Within TM, cubic BeCu(110) (Pm-3m, no. 221) (3.8 Å thick layer) is found to have an E_vac − EF of 5.0 eV.